DFT results

At the a collision-limit estimate on PBE0-D3(BJ) level, the gas-phase reaction [Lu(OMe)3]2 → 2 Lu(OMe)3 (remark: not checked against measurements) shows an upper limit of log10 k∞ (k∞ in s⁻¹) at 200 °C of -8.7, an upper limit of log10 k∞ (k∞ in s⁻¹) at 300 °C of -3.4 and an upper limit of log10 k∞ (k∞ in s⁻¹) at 400 °C of 0.4.

At the CCSD(T)//ωB97X-D3(BJ) level, the gas-phase dissociative electron attachment e⁻ + SiF2(OiPr) → SiF2⁻ + OiPr (remark: not checked against measurements) shows an Eth (thermochemical, 0 K) of 2.72 eV.

At the HSE06 hybrid DFT level, N on Te's site in trigonal Te (P3121) (with the pure elements as reservoirs) (remark: an unsure finite-size correction; not checked against measurements) shows a formation energy with the Fermi level at midgap of 2.97 eV, a ground-state defect charge for EF − EV = Eg/2 of -1 e, a formation energy (charge 0, Fermi level at VBM) of 3.23 eV and a formation energy (charge -1, Fermi level at VBM) of 3.33 eV.

According to transition-state theory on r2SCAN+rVV10, the reaction Mo(PhEt)2 → C16H19Mo* + H* (by C-H scission, on the surface's metal atoms; Mo(PhEt)2 = bis(ethylbenzene)molybdenum) at a full inhibitor layer of bis(dimethylamino)dimethylsilane (bound by SiMe2(NMe2)2 → SiC4H12N* + C2H6N*; 1.1 per nm²) on bare TiN(100) (1.78 nm² cell, gas at 10 Pa) (remark: not checked against measurements; with estimated vibrations) has an Arrhenius parameter Ea for the rate constant from the adsorbed state at 250 °C of 1.71 eV, a log₁₀ of the Arrhenius prefactor for the surface reaction starting from the adsorbed state, in s⁻¹, at 250 °C of 12.8, a log10 of the forward rate constant from the adsorbed state (s⁻¹) at 250 °C of -3.6 and a decadic logarithm of the reverse reaction rate constant, k in s⁻¹, at 250 °C of 11.7.

According to LAK + Boltzmann transport with a constant relaxation time, CrB-type CaSi (Cmcm) (r2SCAN structure, axes c < a < b) (remark: the same calculation in r2SCAN missed its lab check on Hall coefficients for a constant mean free path; the mean Hall coefficient's sign depends on the scattering that is assumed; so anisotropic that a polycrystal's value can lie far from the mean) has an ordinary low-field Hall coefficient RH for B ∥ a at 295 K (negative for electrons) of -6.99 ×10⁻¹⁰ m³/C, a low-field ordinary Hall constant at 295 K for a field applied along the b direction (positive if hole-like) of 22.3 ×10⁻¹⁰ m³/C, a RH (ordinary, B → 0, B ∥ c, T = 295 K, negative if electron-like) of 9.40 ×10⁻¹⁰ m³/C and an orientationally averaged weak-field ordinary Hall coefficient at 295 K of 8.22 ×10⁻¹⁰ m³/C.

According to r2SCAN ΔSCF, lead substituting for aluminum in α-alumina (charge +1, atom: Al with 6 O at 1.84 to 2.02 Å, 2.9 Å from the defect) (remark: such values missed their lab check, which had only other elements) has an Al 2p core-level shift relative to the perfect crystal of 0.51 eV, an Al 2p BE shift due to initial-state effects, relative to the perfect lattice of 0.55 eV and a final-state contribution to the Al 2p core-level shift relative to the perfect crystal of -0.04 eV.

At the DD-PBE0 on HSE06 geometries level, a defect pair of carbon substituting for nitrogen and an oxygen monovacancy in sinoite (disilicon dinitride oxide) (charge 0, spin 1/2, about C1 symmetry, nucleus: Si with 3 N at 1.74 to 1.76 Å, 3.9 Å from the atom with the most spin) (remark: the isotropic part lacks core polarization) shows a ²⁹Si a_iso of -32.8 MHz and a ²⁹Si dipolar hyperfine coupling T (A∥ = a_iso + 2T) of -2.63 MHz.

According to harmonic transition-state theory on optB88-vdW//rev-vdW-DF2, the reaction MoCp(CO)(NO)* → Mo(CO)(NO)* + (Cp)* on Mo(321) (remark: the same calculation in rev-vdW-DF2 missed its lab check on barriers; the barrier may be too low, as DFT didn't follow the whole path; the saddle is mainly another motion than the bond's breaking) has a log10 of the forward rate constant in s⁻¹ at 200 °C of 10.9, a log10 of the forward rate constant in s⁻¹ at 300 °C of 11.3, a log10 of the forward rate constant in s⁻¹ at 400 °C of 11.5 and a log10 of the site-normalized backward rate constant in s⁻¹ at unit coverages, 300 °C of 5.4.

At the a collision-limit estimate on PBE0-D3(BJ) level, the gas-phase reaction Mg(NEt2)2 → Mg(NEt2) + NEt2 (remark: not checked against measurements) shows an upper limit of log10 k∞ (k∞ in s⁻¹) at 200 °C of -11.6, an upper limit of log10 k∞ (k∞ in s⁻¹) at 300 °C of -6.1 and an upper limit of log10 k∞ (k∞ in s⁻¹) at 400 °C of -2.3.

According to r2SCAN on HSE06 geometries, the fluorine interstitial in wurtzite gallium nitride (charge 0, spin 1/2, about Cs symmetry, nucleus: Ga with 4 N at 1.95 Å, 1.95 Å from the atom with the most spin, mean of 2 alike) (remark: this charge is never the stable one) has a ⁶⁹Ga quadrupole coupling constant of 17.8 MHz and a Voronoi atomic spin population ρ of -0.008 electrons.

According to PBEsol + transition-state theory with r2SCAN vibrations, the silicon vacancy defect on the (011)-oriented surface of MnP-type IrSi terminated by Si atoms (unreconstructed surface, lowest-energy termination) (remark: the same calculation in r2SCAN missed its lab check on pure metals' adatoms; the perfect crystal would probably distort at 0 K; the crystal distorts easily, so it may depend on the cell) has a decimal logarithm of the defect diffusivity in cm²/s for surface migration across [100] at 300 °C of -16.1.

At the r2SCAN+rVV10 level, tetrakis(dimethylamido)hafnium adsorbed on a full inhibitor layer of butanethiol (bound by BuSH → C4H9S* + ½ H2; 6.1 per nm²) on clean cobalt (0001) surface (1.47 nm² of surface per supercell) (remark: not checked against measurements) shows a molecular ΔE_ads (negative for binding) of -0.52 eV.

At the r2SCAN+rVV10 level, the etch step (*Ge)2SiF2 → the surface without it + SiF2(g) (SiF2 leaving; once the site has reacted with 1 F2) on F-terminated Si0.5Ge0.5(100)-(2×1) surface with one F per dimer atom (initial first coordination shell of one Si: F at 1.58, 1.59 Å and Ge at 2.37, 2.37 Å, in-plane cell area 1.22 nm²) (remark: one random arrangement of the alloy) shows a zero-point contribution to ΔE_rxn to the separated products of -0.10 eV.

According to DFT (PBEsol), wurtzite AlN alloyed with Be and Sn at 12.5% and 12.5% of the cation sites, respectively (σ = 0, single SQS configuration, Al36Be6Sn6N48) (remark: the same calculation in HSE06 missed its lab check) has a computed electronic band gap (counting any defect levels) of 2.03 eV.

At the a collision-limit estimate on ωB97M-V//PBE0-D3(BJ) level, the gas-phase reaction Ca(EtCp)2 → Ca(EtCp) + EtCp (remark: not checked against measurements) shows an upper limit of log10 k∞ (k∞ in s⁻¹) at 200 °C of -23.4, an upper limit of log10 k∞ (k∞ in s⁻¹) at 300 °C of -15.7 and an upper limit of log10 k∞ (k∞ in s⁻¹) at 400 °C of -10.3.

According to r2SCAN+rVV10, polar orthorhombic (Pca21) Hf0.5Zr0.5O2 with La on 12.5% of the cation sites and compensating vacancies on 3.12% of the O sites (stress-free, one quasi-random Hf14Zr14La4O62 cell, single domain, axis 1 the long one and 3 along the polarization as counted from fluorite) (remark: functionals disagree widely) has a clamped-ion piezoelectric constant e33 of 0.47 C m⁻² and an ionic contribution to the piezoelectric coefficient e33 of -0.55 C m⁻².

According to r2SCAN+rVV10, WF6 adsorbed on disordered RuO2 layer on Ru(0001), with 3.8 OH per nm² (a model of ruthenium's native oxide) (1.57 nm² cell) (remark: includes a rearrangement of the surface; one patch of a glass that a learned potential made) has a closest W···O contact, W of the molecule to O of the surface of 2.01 Å, a closest F···Ru contact, F of the molecule to Ru of the surface of 2.16 Å, a maximum relative elongation of the molecule's W–F bonds on adsorption of 11 % and a net QTAIM (Bader) charge of the adsorbed species of -0.23 e.

At the r2SCAN meta-GGA level, an O vacancy near the interface of amorphous ZrO2 on amorphous Al2O3 (5.2 Å into the amorphous Al2O3 from interface 1, total charge +1, reaction: H in the O vacancy → the vacancy + H on a nearby anion) (remark: one path at one site in one model; not checked against measurements) shows an Ea,fwd of 1.49 eV, an energy of the transition state relative to the final state of 0.87 eV and an energy of reaction (final minus initial state) of 0.63 eV.

At the transition-state theory on optB88-vdW//r2SCAN+rVV10 level, H2 adsorbed on amorphous HfO2 with 6.7 OH per nm², carrying the product of MoCl5 → MoCl4* + Cl* (1.19 nm² cell, gas at 10 Pa) (remark: not checked against measurements; one patch of a glass that a learned potential made) shows a lg θeq for molecular adsorption at 250 °C, with no reactions considered of -8.3.

According to r2SCAN meta-GGA, a Ga atom (neighbours O at 1.87, 1.88, 1.90 and 1.95 Å; nearest metal In at 3.01 Å; 2.47 Å from the defect) at interstitial H (charge +1; as a hydroxyl; nearest metals Ga at 2.5 Å, In at 2.6 Å, In at 2.8 Å, Zn at 2.8 Å and Ga at 2.8 Å) in non-crystalline InGaZnO4 (remark: such values missed their lab check; a learned potential made the glass) has a ⁷¹Ga quadrupole coupling constant (C_Q) of -23.9 MHz and an electric field gradient asymmetry parameter of 0.61.

At the ωB97M-V/C-PCM//B3LYP-D4 with no outer waters level, the reaction [TiCl2(H2O)4]²⁺(aq) + Cl⁻(aq) ⇌ [TiCl3(H2O)3]⁺(aq) + H2O (remark: the same calculation in ωB97M-V/SMD missed its lab check) shows a decadic logarithm of the complexation constant at 25 °C of 15.9.

According to rev-vdW-DF2, an isolated C adatom on clean β-Mo2N(001) has a shortest adatom–N bond length at the saddle point of the hop with the lowest activation energy of 1.87 Å, a height above the topmost atom of the clean surface at the saddle point of the lowest-barrier hop of 1.03 Å, a Bader charge at the transition state of the lowest-barrier hop of -0.68 e and a size of the adatom's Hirshfeld spin moment at the activated state of the easiest hop of 0.00 μ_B.

At the r2SCAN+rVV10 level, a free-standing (100) film of 8 cation layers cut from tetragonal (P42/nmc) Hf0.5Zr0.5O2 (indexed on a 3.6 × 3.6 × 5.2 Å cell, Hf and Zr in alternate planes, bare) (remark: this method missed its lab check; the film left that phase as it relaxed, and what it became depends on the search) shows a percent change in the distance between cation planes 1 and 2 with respect to the bulk (counting inward from each surface and averaging the two) of -34.9 %, a percent change in the distance between cation planes 2 and 3 with respect to the bulk (counting inward from each surface and averaging the two) of 38.0 %, a percent change in the distance between cation planes 3 and 4 with respect to the bulk (counting inward from each surface and averaging the two) of -26.4 % and a percent change in the distance between cation planes 4 and 5 with respect to the bulk (counting inward from each surface and averaging the two) of 32.0 %.

At the r2SCAN+rVV10 level, the reaction O-H* + BBr3 → O-BBr2* + HBr (first ligand exchange) on hydroxylated α-cristobalite SiO2(101) with 4.9 single silanols per nm² (slab model with a 1.63 nm² lateral cell) shows a ZPE shift of the forward reaction barrier, from the adsorbed state of -0.08 eV, a ZPE correction to the apparent activation barrier, measured from the separated reactants of -0.04 eV, a change in zero-point energy on adsorption, before reaction of 0.03 eV and a ΔZPE of reaction (separated reactants → separated products) of -0.12 eV.